First-principles data

Within r²SCAN+U, NaMnCrF6 [P-421m] is found to have a ΔH_f of -3.0 eV/atom. Within r²SCANh, indium antimonate [P2₁2₁2] is found to have a ΔH_f of -1.7 eV/atom.